[r²SCAN] PtAuAgZn in P4mm: lattice parameter a = 2.886 Å, c = 7.588 Å, density = 14.85 g/cc, mean NN distance = 2.704 Å